DFT results

amorphous Ga-Zn oxide (Ga:Zn = 1:5), Zn atom (bonded to 3 O and 1 H; to 4 O without the defect; 1.75 Å from the defect) at an O vacancy holding one H (charge +1; as H on metal; the missing O was bonded to 5 Zn; nearest metals Zn at 2.1 Å, Zn at 2.1 Å, Zn at 2.4 Å, Zn at 2.4 Å and Zn at 2.8 Å) by r²SCAN (remark: such values missed their lab check; a learned potential made the glass) → zinc-67 quadrupolar coupling C_Q 17.0 MHz, quadrupolar asymmetry parameter η_Q 0.17
amorphous Ga-Zn oxide (Ga:Zn = 1:2), Zn atom (bonded to 4 O; 3.38 Å from the defect) at interstitial H (charge -1; as H on metal; nearest metals Zn at 1.7 Å, Ga at 1.8 Å, Ga at 2.7 Å, Zn at 2.8 Å and Zn at 3.0 Å) by LAK on r2SCAN geometries (remark: such values missed their lab check; a learned potential made the glass; usually not the lowest form at this charge; includes a lasting rearrangement of the glass) → zinc-67 quadrupolar coupling C_Q 15.1 MHz
amorphous Ga-Zn oxide (Ga:Zn = 1:1), Zn atom (bonded to 3 O; to 4 O without the defect; 2.38 Å from the defect) at an O vacancy (charge +2; the missing O was bonded to 1 Ga and 2 Zn; nearest metals Ga at 2.3 Å, Zn at 2.4 Å, Zn at 2.9 Å, Ga at 2.9 Å and Ga at 3.1 Å) by HSE06 on r2SCAN geometries (remark: such values missed their lab check; a learned potential made the glass) → zinc-67 quadrupolar coupling C_Q 55.9 MHz
In-Zn-O in the amorphous phase (In:Zn at. ratio 2:1), Zn atom (bonded to 4 O; 3.93 Å from the defect) at an O vacancy with one H 2.5 Å away (charge -1; as H on metal; the missing O was bonded to 4 In; the metals nearest to the vacant site are In at 1.6 Å, In at 1.9 Å, In at 2.4 Å, In at 2.6 Å and Zn at 3.6 Å) by r²SCAN (remark: such values missed their lab check; a learned potential made the glass; it may ionize in a larger cell; metals trap two of the electrons, and in HSE06 such forms are almost never as stable as charge +1) → zinc-67 quadrupolar coupling C_Q -13.5 MHz, quadrupolar asymmetry parameter η_Q 0.78
amorphous In-Zn oxide (In:Zn = 1:3), Zn atom (bonded to 5 O; to 4 O without the defect; 3.69 Å from the defect) at an O vacancy (charge 0; the missing O was bonded to 1 In and 3 Zn; nearest metals Zn at 1.5 Å, Zn at 1.5 Å, In at 2.1 Å, Zn at 2.5 Å and Zn at 3.0 Å) by r²SCAN (remark: such values missed their lab check; a learned potential made the glass; it may ionize in a larger cell) → zinc-67 quadrupolar coupling C_Q -17.4 MHz, quadrupolar asymmetry parameter η_Q 0.58
amorphous In-Zn oxide (In:Zn = 1:5), Zn atom (bonded to 5 O at 1.95 to 2.33 Å), defect-free, quenched sample 6 by r2SCAN with semicore states (remark: such values missed their lab check; a learned potential made the glass) → zinc-67 quadrupolar coupling C_Q -15.8 MHz
In-Zn-O in the amorphous phase (In:Zn at. ratio 1:2), Zn atom (bonded to 4 O; 3.69 Å from the defect) at an O vacancy (charge +2; the missing O was bonded to 2 In and 2 Zn; nearest metals Zn at 2.3 Å, Zn at 2.3 Å, In at 2.7 Å, In at 3.0 Å and Zn at 3.0 Å) by LAK on r2SCAN geometries (remark: such values missed their lab check; a learned potential made the glass) → zinc-67 quadrupolar coupling C_Q 14.8 MHz
amorphous multicomponent oxide with In, Ga and Zn cations in a mole ratio of 5:1:6, Zn atom (bonded to 4 O; 3.11 Å from the defect) at an O vacancy holding one H (charge +1; as H on metal; the missing O was bonded to 2 In and 1 Ga; nearest metals Ga at 1.8 Å, In at 2.5 Å, In at 2.5 Å, Zn at 3.2 Å and In at 3.6 Å) by HSE06 on r2SCAN geometries (remark: such values missed their lab check; a learned potential made the glass) → zinc-67 quadrupolar coupling C_Q 27.2 MHz
amorphous multicomponent oxide with In, Ga and Zn cations in a mole ratio of 2:1:3, Zn atom (with a share of the trapped electrons; neighbours O at 2.01, 2.04 and 2.14 Å; nearest metal In at 2.67 Å; 4.14 Å from the defect) at an O vacancy holding one H (charge -1; as H on metal; the missing O was bonded to 3 In; nearest metals In at 2.1 Å, In at 2.6 Å, In at 2.6 Å, Ga at 2.6 Å and Ga at 3.1 Å) by LAK on r2SCAN geometries (remark: such values missed their lab check; a learned potential made the glass; the structure isn't a minimum in HSE06; it may ionize in a larger cell; metals trap two of the electrons, and in HSE06 such forms are almost never as stable as charge +1; the sign means little, as η is near 1) → zinc-67 quadrupolar coupling C_Q 13.0 MHz, quadrupolar asymmetry parameter η_Q 0.97